Computed values

hydroxylated rutile SnO2(110), with 4.7 terminal OH and 4.7 bridging OH per nm², ordered monolayer of the aminosilane C22H49NSi (O-H* + R-SiMe2(NMe2) → O-SiMe2R* + HNMe2, R = octadecyl), 1-molecule cell, 2.33 molecules/nm² / r2SCAN+rVV10 on rev-vdW-DF2 geometries (remark: not checked against measurements; sensitive to the slab's thickness) / reaction energy per molecule (from the uncoated surface and the gas, negative if favourable) -2.02 eV
bare tetragonal SrTiO3(001), SrO-ended, ordered monolayer of the sulfonic acid C12H26O3S (R-SO3H → RSO3* + H*, R = dodecyl, H* on a surface anion), 1-molecule cell, 3.3 molecules/nm² / BEEF-vdW on rev-vdW-DF2 geometries (remark: not checked against measurements) / reaction energy per molecule (from the uncoated surface and the gas, negative if favourable) -3.47 eV